Calculated properties

When monoclinic Ta₃VS₁₀ (tantalum vanadium sulfide) (Pm) is calculated with PBE, the electronic DOS in a window of about ±0.4 eV centered on the Fermi energy is 0.385 states/eV per atom.
We ran PET-OMat-S (machine-learned potential) on Zr5C3Si2 (R-3m) (at 6 GPa) and found that its V/N is 15.1 Å^3/atom.
When InGaAl2Se6 (Cm) is calculated with r2SCAN (remark: doubtful), the hole effective mass m_h* harmonically averaged over directions is 0.841 m_0.
When Ti3NbC4 (R-3m) is calculated with PBE, the E_f is -0.84 eV per atom.
We ran HSE06@PBE on a sheet of Sn2S3Se (+3% biaxial strain in its plane) and found that its calculated bandgap is 1.93 eV.
We ran LDA on a nanosheet of PbO (lead oxide) and found that its electron affinity χ is 2.33 eV.
We ran LDA on orthorhombic HfZr₂TiO₈ (hafnium zirconium titanium oxide) (Pmm2) (at 10 GPa) and found that its V/N is 9.9 Å^3/atom.
We ran PBEsol on a nanosheet of Bi₂Te₃ (bismuth telluride) and found that its calculated E_g (direct) is 1.175 eV.
When monoclinic AlGa₅P₆ (aluminum gallium phosphide) (Cm) is calculated with HSE06@PBE, the calculated E_g (direct) is 2.434 eV.
When rhombohedral Ta-Fe compound Ta₇Fe₆ (R3̄m) (+0.8% biaxial strain parallel to (0001)) is calculated with CHGNet 0.3.0 (machine-learned potential), the V/N is 14.7 Å^3/atom.
When hexagonal VNbC₂ (vanadium niobium carbide) (P6̄m2) is calculated with PBE, the crystallographic density D_x is 5.795 g/cm3, the average nearest-neighbor distance is 2.081 angstrom, the lattice parameter a is 3.604 angstrom, the lattice parameter c is 4.276 angstrom and the mean distance between the niobium site and the 5 closest atoms is 2.104 angstrom.
When Sb2FeGaO6 (R3) is calculated with PBE, the magnetization M is 0.50 μ_B/atom.